Computed values

magnesium niobate (space group C2/m, no. 12) by PBEsol+DMFT → maximum dynamically screened moment of a d shell in the paramagnetic state 0.020 μB, max. instantaneous d moment 1.370 μB
RhAl (space group P4/mmm) by PBEsol+DMFT → maximum dynamically screened moment of a d shell in the paramagnetic state 0.034 μB, max. instantaneous d moment 1.121 μB, mass enhancement m*/m 1.070
Li1 Mo1 Ta2 (space group P4/mmm, no. 123) by PBEsol+DMFT → maximum dynamically screened moment of a d shell in the paramagnetic state 0.059 μB, max. instantaneous d moment 1.684 μB, mass enhancement m*/m 1.023
Er2 Ni2 Sn1 (space group Immm, no. 71) by PBEsol+DMFT (remark: not the ground state) → maximum dynamically screened moment of a d shell in the paramagnetic state 0.044 μB, max. instantaneous d moment 0.990 μB, mass enhancement m*/m 1.141
BaCaNi2Si2 (space group P4mm) by PBEsol+DMFT → maximum dynamically screened moment of a d shell in the paramagnetic state 0.063 μB, max. instantaneous d moment 0.972 μB, mass enhancement m*/m 1.101
Al1 Cl6 Cr1 (space group R-3, no. 148) by PBEsol+DMFT → maximum dynamically screened moment of a d shell in the paramagnetic state 3.057 μB, max. instantaneous d moment 3.213 μB
Cr1 Hf2 N6 Ti1 Zr2 (space group C2, no. 5) by PBEsol+DMFT (remark: not the ground state) → maximum dynamically screened moment of a d shell in the paramagnetic state 2.508 μB, max. instantaneous d moment 2.789 μB
F6 Ni1 Sn1 (space group R-3, no. 148), -3% uniaxial strain along [0001] by PBEsol+DMFT → maximum dynamically screened moment of a d shell in the paramagnetic state 1.930 μB, max. instantaneous d moment 1.948 μB
Cu8Co (space group I4/mmm) by PBEsol+DMFT → maximum dynamically screened moment of a d shell in the paramagnetic state 1.250 μB, max. instantaneous d moment 1.678 μB, mass enhancement m*/m 3.130
In1 Pd1 Sb1 (space group Fmmm, no. 69), on the lattice of AgInSb by PBEsol+DMFT → maximum dynamically screened moment of a d shell in the paramagnetic state 0.000 μB, max. instantaneous d moment 0.684 μB, mass enhancement m*/m 1.009
Au1 Nb1 (space group Cmme, no. 67) by PBEsol+DMFT → maximum dynamically screened moment of a d shell in the paramagnetic state 0.065 μB, max. instantaneous d moment 1.742 μB, mass enhancement m*/m 1.084
Ca1 Ni4 O8 (space group R-3m, no. 166), -0.5% uniaxial strain along [0001] by PBEsol+DMFT → maximum dynamically screened moment of a d shell in the paramagnetic state 1.770 μB, max. instantaneous d moment 1.838 μB
tetragonal perovskite SRO (space group I4/mcm, no. 140), +2% uniaxial strain along [001], other dimensions held by PBEsol+DMFT → maximum dynamically screened moment of a d shell in the paramagnetic state 1.229 μB, max. instantaneous d moment 1.861 μB, mass enhancement m*/m 2.651
Mn1 Ru2 Sc2 Sn1 (space group P-3m1, no. 164) by PBEsol+DMFT → maximum dynamically screened moment of a d shell in the paramagnetic state 3.122 μB, max. instantaneous d moment 3.347 μB
C2 N2 Ni1 S1 Se1 (space group Cm, no. 8), +3% uniaxial strain along [010], other dimensions held by PBEsol+DMFT → maximum dynamically screened moment of a d shell in the paramagnetic state 1.762 μB, max. instantaneous d moment 1.844 μB
C5 Cr1 Si2 W2 (space group P3m1, no. 156), on the lattice of W2HfSi2C5 by PBEsol+DMFT → maximum dynamically screened moment of a d shell in the paramagnetic state 1.487 μB, max. instantaneous d moment 2.354 μB, mass enhancement m*/m 2.364